Simulation summary

VSi2 (P6222), migration of a lattice Si atom into a neighboring V_Si site, 2.47 Å jump with fractional vector 0.33, 0.16, 0.33 by RPBE + a wind-force scattering model (remark: the same calculation in r2SCAN missed its lab check; its sign is often wrong in transition metals) → electron-wind coefficient K, the wind's effective charge times the resistivity (negative if pushed along the electron flow) (current along the jump) -50 μΩ cm
otherwise clean Si(001)-2×1 under −1.5% in-plane strain, reaction H* + H* → H2(g) (recombinative desorption) at neighbouring atoms of two dimers in one row (Si-H and Si-H), 2.29 nm² cell by RPBE//r2SCAN+rVV10 (remark: r2SCAN+rVV10 missed its lab check on barriers; a state with two lone dangling bonds may have a lower, spin-polarized form) → activation barrier 1.76 eV, reverse barrier (from the adsorbed products) 0.44 eV
amorphous SiO2 with a free OH density of 1.4 nm⁻², etch step (*O)3SiF + HCl(g) → (*O)2SiClF + *OH (HCl breaking the Si-O back bond), at the Si that starts bonded to F at 1.58, O at 1.63, O at 1.63 and O at 1.65 Å, whose 1.65 Å bond breaks, 1.45 nm² cell by transition-state theory on r2SCAN+rVV10 (remark: this method missed its lab check on barriers; one patch of a glass that a learned potential made; one site of one small amorphous model; other bonds change too; the surface is metastable, as it has a lower form) → log10 of the rate of crossing the barrier in s⁻¹ (from the gas at 1 Torr, per free site, 25 °C) -13.8, log10 of the rate of crossing the barrier in s⁻¹ (from the gas at 1 Torr, per free site, 250 °C) -7.0, log10 of the rate of crossing the barrier in s⁻¹ (from the gas at 1 Torr, per free site, 600 °C) -3.2, log10 of the rate constant of crossing the barrier in s⁻¹ (from the adsorbed state, 25 °C) -11.3, log10 of the rate constant of crossing the barrier in s⁻¹ (from the adsorbed state, 250 °C) -1.2, log10 of the rate constant of crossing the barrier in s⁻¹ (from the adsorbed state, 600 °C) 4.1
amorphous In-Ga-Zn oxide (In:Ga:Zn = 2:1:3), 36 Zn atoms, defect-free, quenched sample 1 by r2SCAN meta-GGA (remark: not checked against measurements; a learned potential made the glass) → mean initial-state Zn 1s binding-energy shift (of the 30 bonded to 4 O, relative to the mean of all) 0.00 eV, mean initial-state Zn 1s binding-energy shift (of the 4 bonded to 5 O, relative to the mean of all) -0.51 eV
clean AlN(000-1) surface with aluminum adatoms in a (2×2) arrangement, reaction H2(g) → H* + H* (dissociative adsorption; H goes to the Al adatom and H to the N rest atom) at an adatom and the nearest rest atom (bare Al and bare N), 1.00 nm² cell by rev-vdW-DF2//r2SCAN+rVV10 (remark: not checked against measurements) → adsorption energy before reaction (negative if bound) -0.12 eV, reaction energy (from the separated reactants to the product) -2.39 eV
monoclinic HfO2 (P21/c), interstitial Mo, charge +3, spin 1/2, about C1 symmetry, nucleus: O with 1 Mo at 2.04 Å and 4 Hf at 2.13 to 2.50 Å, 2.04 Å from the atom with the most spin by r2SCAN on HSE06 geometries (remark: in a test radical the isotropic part was over 25% off the all-electron value) → isotropic ¹⁷O hyperfine coupling a -8.26 MHz, axial ¹⁷O hyperfine coupling b (A∥ = a + 2b) -6.14 MHz
Ni2TaAl (Fm-3m), (001) top surface, current in that plane and perpendicular to [110], single crystal with fully diffuse surfaces by RPBE + a Boltzmann size-effect model (remark: not checked against measurements; its bulk resistivity comes from a calculation that missed its lab check; the lattice has imaginary phonons at 295 K in one or more functionals) → square-wire resistivity at 295 K (5 nm wide) 87.7 μΩ cm, square-wire resistivity at 295 K (10 nm wide) 74.0 μΩ cm, square-wire resistivity at 295 K (20 nm wide) 67.7 μΩ cm
the third transition state in the aqueous cleavage of the Si-O bond of Si(OSiH3)F2-OSiH3 (a cluster model of SiO2) by HF2⁻, 3 further explicit waters, etchant at 1 mol/L, associative path; at this point: Si-O breaks by ωB97M-V/SMD//B3LYP-D4 → Si-O Wiberg bond order (bond to the leaving group) 0.06, intrinsic atomic orbital charge on the central Si 2.02 e, intrinsic atomic orbital charge on the leaving O -0.91 e